Calculated properties

crystal  symmetry  system  method  remark  result
monoclinic TcTi₁₅Pb₈O₃₉N (1 0 0) surface  No. 8  -  r2SCAN meta-GGA  may be polar  surface energy per unit area 0.5 J m-2
monoclinic Bi₂SrO₄  No. 12  -  r2SCAN+rVV10, for its lowest face  -  γs 0.18 J m-2; ionisation energy (IE) for this crystal face 4.82 eV
monoclinic CoNi₃Te₈  No. 10  -  r2SCAN meta-GGA  the magnetic order is undecided  magnetization M 0.0 Bohr magnetons per atom
rhombohedral LaTlSe₂  No. 166  -  HSE06 hybrid DFT  -  computed VBM–CBM gap 2.2 eV
CdZnSn2N4  Pmn21  (010) surface  r2SCAN+rVV10  -  surface energy per unit area 1.1 J m-2
rhombohedral InLuSr₃O₆  No. 167  -  r2SCAN meta-GGA  -  bulk elastic modulus 101 GPa
monoclinic NaOH  No. 14  -  r2SCAN+rVV10  -  magnetization M 0.0 Bohr magnetons per atom
tetragonal GaPd₂KSe₄  No. 129  -  HSE06 hybrid DFT  -  magnetization M 0.0 Bohr magnetons per atom
Pd3Pt3Sn2Si  P-62m  -  r2SCAN meta-GGA  -  volume 16 A^3/atom
triclinic Ag₁₂Hg₆Ge₅RuS₂₄  No. 1  -  r2SCANh  -  computed VBM–CBM gap 1.3 eV
GaCsS₂-mC64  -  -  r2SCAN meta-GGA  -  E_f -1.3 eV per atom
orthorhombic CuBS₂  No. 26  -  r2SCAN meta-GGA  -  magnetization M 0.0 Bohr magnetons per atom